First-principles data

We ran r2SCAN+U on tetragonal spinel CuCr$_2$O$_4$ and found that its frequency of the lowest-lying optic mode at the zone centre is 50 1/cm.
When spinel ZnSc$_2$S$_4$ (temperature: 300, grain: 20, mass of: Sc, mass: 27.0) is calculated with Boltzmann equation in r2SCAN, with Sc's mass set to 27, the directionally averaged κ$_L$ at 300 K from the r2SCAN phonon BTE with one element's mass altered is 9.57 W/(m K), the lattice thermal conductivity along the most conductive direction at 300 K (BTE, r2SCAN, atomic mass of one element changed) is 9.57 W/(m K), the κ$_{lat}$ along the lowest-conductivity axis (T = 300 K, BTE, r²SCAN, mass of one atomic species changed) is 9.57 W/(m K), the lattice thermal conductivity anisotropy κ$_{max}$/κ$_{min}$ at 300 K with one element's mass changed (BTE, r2SCAN) is 1.00, the isotopically pure average lattice thermal conductivity at 300 K (r2SCAN, BTE, one element's mass changed) is 9.69 W/(m K) and the r²SCAN BTE mode-averaged phonon linewidth normalized by frequency at 300 K with mass substitution on one element is 1.37 %.
When In$_7$AlP$_8$ (F$\bar{4}$3m) is calculated with r2SCAN meta-GGA, the volumetric mass density is 4.47 g cm⁻³, the signed distance to the hull of all other phases (positive above) is 10 meV/atom and the cohesive energy per atom is 3.38 eV/atom.
We ran HSE06 with independent particles on Rh2O3 (R-3c) (wavelength: 320) and found that its HSE06 absorption coefficient at 320 nm is 55.14 per μm and its ε$_∞$ (HSE06-IPA) is 7.86.